DFT results

[r²SCAN] MnSr3N3 (No. 176), neutral missing N atom, N-rich: formation energy = 2.7 eV